Relaxed structures from a DFT study of interstitial C at the Lomer edge dislocation in Ge (Fd-3m)

They can include metastable forms and reference structures, such as a clean host or a free molecule. Learned potentials proposed many of the starting structures, and made any amorphous part.

The defect in the dipole's cell (CGe560), relaxed in r2SCAN:
561
Lattice="19.962 -20.1924 -2.0262 19.9653 20.1924 1.9898 0 0 16.0607" pbc="T T T"
Ge 32.926 -0.915 -0.093
Ge 20.143 -17.962 0.016
Ge 22.226 -16.545 -0.008
Ge 18.329 -16.409 -0.009
Ge 24.505 -12.259 -0.02
Ge 16.587 -12.205 -0.012
Ge 20.503 -12.243 -0.01
Ge 12.66 -12.089 -0.004
Ge 10.645 -10.765 -0.004
Ge 14.66 -10.761 -0.011
Ge 18.558 -10.785 -0.012
Ge 22.507 -10.8 -0.017
Ge 26.568 -10.843 -0.024
Ge 8.64 -6.771 -0.006
Ge 12.633 -6.768 -0.009
Ge 16.509 -6.605 -0.011
Ge 20.381 -6.487 -0.017
Ge 24.409 -6.45 -0.022
Ge 28.521 -6.332 -0.03
Ge 32.627 -6.317 -0.038
Ge 10.635 -5.47 -0.008
Ge 6.775 -5.26 -0.007
Ge 14.497 -5.261 -0.01
Ge 18.343 -5.052 -0.015
Ge 22.319 -5.03 -0.019
Ge 26.377 -4.958 -0.024
Ge 34.772 -4.951 -0.041
Ge 30.554 -4.813 -0.033
Ge 9.398 -1.308 -0.009
Ge 11.888 -1.309 -0.009
Ge 5.652 -0.814 -0.004
Ge 15.647 -0.816 -0.015
Ge 1.652 -0.729 -0.002
Ge 19.677 -0.741 -0.016
Ge 23.715 -0.691 -0.019
Ge 27.818 -0.572 -0.024
Ge 34.963 -0.021 0.909
Ge 36.329 2.317 1.771
Ge 36.986 -1.923 1.888
Ge 34.459 3.835 1.908
Ge 19.682 -19.406 1.989
Ge 18.4 -15.075 2.032
Ge 22.363 -15.127 2.003
Ge 20.429 -13.659 2.005
Ge 24.444 -13.718 1.992
Ge 16.518 -13.584 1.989
Ge 10.641 -9.428 2.002
Ge 14.656 -9.423 1.997
Ge 18.552 -9.393 1.997
Ge 22.495 -9.356 1.993
Ge 26.557 -9.346 1.985
Ge 30.597 -9.336 1.98
Ge 8.628 -8.102 2.002
Ge 12.651 -8.1 1.998
Ge 16.578 -7.975 1.997
Ge 20.479 -7.913 1.993
Ge 24.493 -7.912 1.989
Ge 28.563 -7.838 1.985
Ge 10.632 -4.17 2
Ge 6.855 -3.899 2.002
Ge 14.41 -3.901 1.998
Ge 18.158 -3.636 1.992
Ge 22.134 -3.597 1.989
Ge 26.231 -3.502 1.988
Ge 34.831 -3.494 1.967
Ge 30.465 -3.357 2.032
Ge 8.86 -2.593 1.999
Ge 12.407 -2.598 1.999
Ge 5.176 -2.209 2.002
Ge 16.086 -2.214 1.994
Ge 20.034 -2.15 1.992
Ge 24.047 -2.11 1.99
Ge 32.709 -2.133 2.027
Ge 28.193 -1.986 1.995
Ge 8.293 1.978 2.003
Ge 13.019 1.977 1.995
Ge 4.148 2.13 2.01
Ge 17.187 2.12 1.991
Ge 21.211 2.163 1.988
Ge 25.172 2.224 1.985
Ge 32.445 2.505 1.954
Ge 28.852 2.616 1.987
Ge 10.655 3.246 1.999
Ge 6.332 3.51 2.003
Ge 14.989 3.502 1.994
Ge 19.104 3.609 1.99
Ge 23.092 3.647 1.987
Ge 26.845 3.919 1.984
Ge 30.683 4.13 1.962
Ge 8.621 7.832 2
Ge 12.671 7.833 1.996
Ge 16.752 7.931 1.992
Ge 20.763 7.933 1.987
Ge 24.662 7.993 1.984
Ge 28.601 8.099 1.981
Ge 10.642 9.338 1.997
Ge 14.681 9.353 1.993
Ge 18.75 9.384 1.99
Ge 22.688 9.417 1.985
Ge 26.595 9.426 1.983
Ge 24.725 13.596 1.984
Ge 20.837 13.733 1.987
Ge 16.803 13.764 1.987
Ge 18.888 15.193 1.988
Ge 22.886 15.151 1.987
Ge 35.607 0.869 3.808
Ge 33.345 -0.595 3.935
Ge 18.98 16.712 3.934
Ge 20.05 -18.008 4.001
Ge 22.159 -16.575 3.998
Ge 18.17 -16.528 4.009
Ge 24.503 -12.259 4
Ge 16.579 -12.215 4.002
Ge 20.498 -12.249 4.015
Ge 12.673 -12.118 3.99
Ge 10.658 -10.784 3.998
Ge 14.657 -10.767 4.003
Ge 18.552 -10.793 4.002
Ge 22.503 -10.804 4.003
Ge 26.567 -10.844 3.995
Ge 8.64 -6.775 4.012
Ge 12.632 -6.771 4.006
Ge 16.507 -6.607 4.006
Ge 20.379 -6.488 4.001
Ge 24.408 -6.45 3.998
Ge 28.511 -6.348 4.012
Ge 32.631 -6.316 3.991
Ge 10.634 -5.472 4.007
Ge 6.775 -5.263 4.009
Ge 14.496 -5.263 4.006
Ge 18.341 -5.053 4.001
Ge 22.318 -5.031 3.998
Ge 26.376 -4.961 3.998
Ge 34.782 -4.949 3.982
Ge 30.54 -4.842 4.03
Ge 9.393 -1.307 4.006
Ge 11.885 -1.306 4.005
Ge 5.633 -0.814 4.01
Ge 15.647 -0.815 4
Ge 1.595 -0.72 4.006
Ge 19.679 -0.739 3.999
Ge 23.72 -0.688 3.996
Ge 27.823 -0.552 3.997
Ge 37.472 -0.644 3.964
Ge 7.865 0.563 4.009
Ge 13.42 0.56 4.003
Ge 3.764 0.71 4.012
Ge 17.524 0.702 3.999
Ge 21.565 0.754 3.996
Ge 25.599 0.826 3.995
Ge 29.363 1.313 3.987
Ge 31.853 1.296 3.996
Ge 10.651 4.782 4.006
Ge 6.448 4.969 4.013
Ge 14.858 4.965 4.002
Ge 18.921 5.044 3.997
Ge 22.902 5.066 3.993
Ge 34.509 5.199 3.95
Ge 26.748 5.275 3.992
Ge 30.637 5.446 3.97
Ge 8.601 6.316 4.009
Ge 12.699 6.315 4.004
Ge 16.829 6.463 3.999
Ge 20.862 6.503 3.995
Ge 24.735 6.621 3.992
Ge 32.644 6.731 3.967
Ge 28.634 6.754 3.979
Ge 18.744 10.842 3.994
Ge 22.681 10.816 3.991
Ge 26.589 10.769 3.99
Ge 14.677 10.858 4
Ge 24.663 12.221 3.99
Ge 16.739 12.292 3.994
Ge 20.749 12.3 3.991
Ge 12.655 12.366 4.004
Ge 23.049 16.575 3.993
Ge 21.166 18.071 3.987
Ge 36.081 2.207 5.939
Ge 19.68 -19.426 6.002
Ge 18.353 -15.124 6.022
Ge 22.335 -15.144 6.005
Ge 20.393 -13.688 6.013
Ge 24.424 -13.732 6
Ge 16.513 -13.58 6.016
Ge 10.653 -9.452 6.014
Ge 14.652 -9.43 6.014
Ge 18.546 -9.401 6.012
Ge 22.493 -9.357 6.009
Ge 26.554 -9.351 6.007
Ge 30.599 -9.338 5.998
Ge 8.638 -8.117 6.015
Ge 12.65 -8.105 6.013
Ge 16.575 -7.981 6.012
Ge 20.474 -7.918 6.008
Ge 24.492 -7.913 6.006
Ge 28.559 -7.848 6.012
Ge 10.638 -4.17 6.014
Ge 6.863 -3.899 6.014
Ge 14.412 -3.899 6.012
Ge 18.162 -3.634 6.006
Ge 22.143 -3.594 6.003
Ge 26.256 -3.49 6
Ge 34.934 -3.484 5.987
Ge 30.587 -3.251 5.997
Ge 8.866 -2.594 6.014
Ge 12.41 -2.595 6.013
Ge 5.186 -2.211 6.017
Ge 16.089 -2.213 6.008
Ge 20.039 -2.148 6.006
Ge 24.059 -2.106 6.003
Ge 37.125 -2.073 5.971
Ge 28.228 -1.971 6.001
Ge 32.962 -1.968 5.983
Ge 8.277 1.978 6.017
Ge 13.015 1.977 6.01
Ge 4.109 2.124 6.021
Ge 17.184 2.12 6.006
Ge 21.205 2.164 6.003
Ge 25.156 2.225 6.001
Ge 28.839 2.602 5.996
Ge 32.397 2.591 5.995
Ge 10.646 3.245 6.013
Ge 6.307 3.504 6.017
Ge 14.986 3.502 6.01
Ge 19.099 3.61 6.005
Ge 23.082 3.649 6.003
Ge 26.835 3.909 5.998
Ge 34.407 3.891 5.996
Ge 30.622 4.165 5.992
Ge 8.62 7.832 6.017
Ge 12.671 7.834 6.011
Ge 16.753 7.931 6.006
Ge 20.763 7.934 6
Ge 24.662 7.993 5.999
Ge 28.607 8.091 5.988
Ge 10.642 9.337 6.015
Ge 14.681 9.353 6.008
Ge 18.751 9.386 6.002
Ge 22.689 9.417 5.998
Ge 26.6 9.421 5.993
Ge 24.722 13.594 5.997
Ge 16.807 13.765 5.998
Ge 20.816 13.76 5.978
Ge 18.864 15.239 5.959
Ge 22.883 15.152 5.996
Ge 20.049 -18.018 8.011
Ge 22.156 -16.578 8.009
Ge 18.163 -16.543 8.033
Ge 20.487 -12.26 8.017
Ge 24.495 -12.266 8.004
Ge 16.576 -12.218 8.029
Ge 12.67 -12.12 8.041
Ge 26.559 -10.856 8.004
Ge 14.654 -10.769 8.024
Ge 18.548 -10.795 8.022
Ge 22.495 -10.812 8.011
Ge 8.645 -6.776 8.018
Ge 12.635 -6.771 8.019
Ge 16.509 -6.605 8.017
Ge 20.383 -6.486 8.012
Ge 24.419 -6.443 8.007
Ge 28.544 -6.313 8.005
Ge 32.654 -6.304 7.999
Ge 10.638 -5.472 8.02
Ge 6.781 -5.264 8.019
Ge 14.498 -5.262 8.018
Ge 18.344 -5.052 8.014
Ge 22.324 -5.029 8.011
Ge 26.391 -4.952 8.006
Ge 34.811 -4.948 7.992
Ge 30.594 -4.782 8.003
Ge 9.394 -1.307 8.021
Ge 11.886 -1.306 8.02
Ge 5.633 -0.815 8.025
Ge 15.647 -0.815 8.015
Ge 1.6 -0.731 8.024
Ge 19.679 -0.74 8.013
Ge 23.72 -0.688 8.01
Ge 37.483 -0.671 7.988
Ge 27.826 -0.552 8.007
Ge 33.392 -0.555 7.996
Ge 7.863 0.561 8.024
Ge 13.42 0.561 8.017
Ge 3.759 0.704 8.027
Ge 17.523 0.702 8.014
Ge 21.564 0.755 8.011
Ge 25.597 0.827 8.009
Ge 35.613 0.845 8.013
Ge 29.363 1.313 8.004
Ge 31.856 1.308 8.002
Ge 10.647 4.781 8.02
Ge 6.436 4.965 8.025
Ge 14.856 4.965 8.017
Ge 18.919 5.045 8.012
Ge 22.896 5.069 8.009
Ge 26.743 5.273 8.006
Ge 34.476 5.258 8.004
Ge 30.614 5.469 8.001
Ge 8.594 6.312 8.022
Ge 12.697 6.314 8.018
Ge 16.827 6.464 8.015
Ge 20.858 6.506 8.01
Ge 24.731 6.622 8.007
Ge 28.616 6.769 8.004
Ge 32.612 6.765 8.005
Ge 18.748 10.842 8.008
Ge 22.676 10.825 7.998
Ge 26.593 10.763 8.003
Ge 14.681 10.858 8.016
Ge 24.666 12.218 8.003
Ge 16.745 12.292 8.007
Ge 20.743 12.315 7.991
Ge 12.66 12.363 8.023
Ge 19.078 16.628 7.999
Ge 23.072 16.568 8.005
Ge 21.195 18.058 8.002
Ge 19.694 -19.416 10.024
Ge 18.367 -15.118 10.032
Ge 22.352 -15.131 10.006
Ge 20.404 -13.684 10.022
Ge 24.435 -13.724 10.01
Ge 16.513 -13.592 10.04
Ge 10.641 -9.427 10.027
Ge 14.656 -9.421 10.026
Ge 18.551 -9.393 10.024
Ge 22.497 -9.353 10.011
Ge 26.555 -9.352 10.004
Ge 30.604 -9.334 10.007
Ge 8.627 -8.101 10.029
Ge 12.65 -8.1 10.028
Ge 16.578 -7.974 10.025
Ge 20.479 -7.913 10.02
Ge 24.496 -7.911 10.01
Ge 28.561 -7.848 9.998
Ge 10.639 -4.17 10.028
Ge 6.867 -3.902 10.028
Ge 14.413 -3.9 10.026
Ge 18.163 -3.635 10.021
Ge 22.144 -3.595 10.018
Ge 26.257 -3.491 10.013
Ge 34.946 -3.49 10.002
Ge 30.594 -3.249 10.009
Ge 8.867 -2.594 10.028
Ge 12.411 -2.596 10.028
Ge 5.191 -2.213 10.032
Ge 16.09 -2.213 10.023
Ge 20.039 -2.149 10.021
Ge 24.06 -2.107 10.017
Ge 37.136 -2.089 9.991
Ge 28.23 -1.972 10.012
Ge 32.976 -1.971 10.002
Ge 8.275 1.977 10.031
Ge 13.014 1.977 10.025
Ge 4.107 2.123 10.034
Ge 17.183 2.12 10.021
Ge 21.203 2.164 10.018
Ge 25.152 2.226 10.015
Ge 28.834 2.602 10.012
Ge 32.386 2.593 10.011
Ge 10.645 3.245 10.027
Ge 6.305 3.503 10.031
Ge 14.985 3.502 10.024
Ge 19.098 3.61 10.02
Ge 23.079 3.65 10.017
Ge 26.831 3.909 10.013
Ge 34.385 3.904 10.022
Ge 30.613 4.169 10.012
Ge 8.618 7.829 10.03
Ge 12.673 7.833 10.026
Ge 16.754 7.932 10.022
Ge 20.763 7.936 10.017
Ge 24.656 8 10.013
Ge 28.601 8.096 10.017
Ge 10.643 9.334 10.029
Ge 14.684 9.353 10.023
Ge 18.752 9.389 10.018
Ge 22.681 9.429 10.013
Ge 26.595 9.426 10.015
Ge 30.621 9.408 10.022
Ge 24.731 13.591 10.011
Ge 20.848 13.726 10.013
Ge 16.825 13.754 10.018
Ge 22.894 15.148 10.013
Ge 18.907 15.187 10.011
Ge 36.051 2.217 10.084
Ge 20.11 -17.962 11.999
Ge 18.21 -16.511 12.049
Ge 22.203 -16.546 12.015
Ge 24.504 -12.259 12.019
Ge 16.584 -12.206 12.037
Ge 20.506 -12.238 12.016
Ge 12.658 -12.084 12.032
Ge 10.643 -10.762 12.034
Ge 14.66 -10.759 12.034
Ge 18.556 -10.786 12.031
Ge 22.509 -10.797 12.017
Ge 26.568 -10.845 12.017
Ge 8.642 -6.772 12.038
Ge 12.634 -6.768 12.035
Ge 16.509 -6.604 12.033
Ge 20.382 -6.486 12.027
Ge 24.412 -6.449 12.02
Ge 28.519 -6.344 11.997
Ge 32.648 -6.308 12.011
Ge 10.636 -5.471 12.036
Ge 6.777 -5.261 12.038
Ge 14.498 -5.261 12.034
Ge 18.344 -5.052 12.03
Ge 22.321 -5.029 12.025
Ge 26.382 -4.96 12.016
Ge 34.812 -4.946 12.012
Ge 30.554 -4.837 11.978
Ge 9.395 -1.308 12.036
Ge 11.887 -1.307 12.036
Ge 5.638 -0.815 12.04
Ge 15.647 -0.816 12.03
Ge 1.608 -0.727 12.043
Ge 19.679 -0.74 12.028
Ge 23.718 -0.689 12.025
Ge 37.497 -0.668 11.996
Ge 27.82 -0.553 12.016
Ge 33.371 -0.573 12.026
Ge 7.867 0.562 12.039
Ge 13.42 0.56 12.032
Ge 3.767 0.707 12.043
Ge 17.523 0.701 12.028
Ge 21.563 0.754 12.025
Ge 25.595 0.826 12.022
Ge 29.358 1.311 12.021
Ge 31.85 1.299 12.012
Ge 10.649 4.781 12.035
Ge 6.442 4.967 12.037
Ge 14.857 4.965 12.032
Ge 18.92 5.045 12.027
Ge 22.898 5.068 12.025
Ge 26.744 5.275 12.019
Ge 30.622 5.455 12.03
Ge 8.597 6.312 12.036
Ge 12.699 6.314 12.033
Ge 16.828 6.463 12.03
Ge 20.859 6.506 12.026
Ge 24.731 6.624 12.019
Ge 32.635 6.731 12.045
Ge 28.624 6.763 12.027
Ge 18.751 10.84 12.029
Ge 22.678 10.822 12.027
Ge 26.589 10.769 12.022
Ge 14.684 10.858 12.031
Ge 24.664 12.222 12.022
Ge 16.75 12.29 12.028
Ge 20.747 12.311 12.033
Ge 12.668 12.368 12.03
Ge 19.09 16.619 12.026
Ge 23.078 16.565 12.024
Ge 21.202 18.056 12.024
Ge 34.5 5.198 12.072
Ge 35.622 0.833 12.166
Ge 32.801 -2.131 13.89
Ge 19.845 -19.313 14.037
Ge 18.425 -15.055 14.019
Ge 22.364 -15.125 14.033
Ge 24.446 -13.718 14.03
Ge 16.525 -13.578 14.043
Ge 20.442 -13.641 14.027
Ge 10.643 -9.43 14.046
Ge 14.656 -9.42 14.042
Ge 18.553 -9.393 14.039
Ge 22.496 -9.356 14.031
Ge 26.557 -9.347 14.026
Ge 30.597 -9.338 14.02
Ge 8.629 -8.103 14.047
Ge 12.651 -8.099 14.043
Ge 16.579 -7.975 14.041
Ge 20.48 -7.913 14.036
Ge 24.493 -7.912 14.029
Ge 28.563 -7.84 14.02
Ge 10.636 -4.17 14.044
Ge 6.862 -3.899 14.045
Ge 14.413 -3.9 14.042
Ge 18.161 -3.635 14.037
Ge 22.138 -3.596 14.033
Ge 26.242 -3.5 14.026
Ge 34.907 -3.472 14.021
Ge 30.503 -3.339 13.971
Ge 8.865 -2.593 14.044
Ge 12.41 -2.597 14.043
Ge 5.187 -2.209 14.049
Ge 16.088 -2.213 14.039
Ge 20.036 -2.149 14.036
Ge 24.052 -2.109 14.032
Ge 28.207 -1.981 14.017
Ge 8.287 1.978 14.046
Ge 13.017 1.976 14.04
Ge 4.131 2.129 14.047
Ge 17.185 2.119 14.036
Ge 21.206 2.163 14.033
Ge 25.16 2.222 14.032
Ge 32.404 2.536 14.042
Ge 28.839 2.607 14.026
Ge 10.651 3.246 14.042
Ge 6.322 3.508 14.046
Ge 14.987 3.502 14.04
Ge 19.1 3.609 14.036
Ge 23.084 3.648 14.033
Ge 26.833 3.913 14.026
Ge 30.647 4.144 14.037
Ge 8.621 7.831 14.042
Ge 12.672 7.833 14.04
Ge 16.753 7.931 14.038
Ge 20.763 7.933 14.034
Ge 24.661 7.994 14.029
Ge 28.601 8.099 14.031
Ge 10.643 9.336 14.039
Ge 14.682 9.353 14.038
Ge 18.751 9.386 14.036
Ge 22.688 9.418 14.03
Ge 26.595 9.427 14.031
Ge 24.727 13.594 14.03
Ge 20.831 13.748 14.049
Ge 16.823 13.757 14.039
Ge 22.891 15.151 14.034
Ge 37.097 -1.963 14.063
Ge 34.431 3.821 14.107
Ge 18.886 15.224 14.059
Ge 36.179 2.174 14.298
Ge 37.567 -0.318 15.968
Ge 13.42 0.56 16.048
Ge 17.523 0.701 16.044
Ge 21.562 0.753 16.041
Ge 25.597 0.818 16.039
Ge 31.799 1.219 16.016
Ge 29.316 1.319 16.043
Ge 14.858 4.965 16.047
Ge 18.921 5.044 16.043
Ge 22.901 5.066 16.04
Ge 26.745 5.275 16.034
Ge 34.463 5.285 16.034
Ge 30.627 5.461 16.034
Ge 12.7 6.315 16.049
Ge 16.829 6.462 16.045
Ge 20.86 6.503 16.041
Ge 24.733 6.622 16.036
Ge 28.624 6.762 16.037
Ge 32.603 6.79 16.032
Ge 18.746 10.84 16.045
Ge 22.683 10.815 16.038
Ge 26.589 10.77 16.037
Ge 14.677 10.857 16.045
Ge 24.663 12.222 16.038
Ge 16.741 12.289 16.045
Ge 20.751 12.298 16.042
Ge 12.655 12.362 16.042
Ge 23.07 16.569 16.042
Ge 21.196 18.068 16.043
Ge 7.877 0.565 16.055
Ge 3.794 0.719 16.059
C 36.227 1.221 16.08
Ge 10.652 4.782 16.05
Ge 6.451 4.97 16.054
Ge 8.603 6.316 16.052
Ge 19.042 16.681 16.083
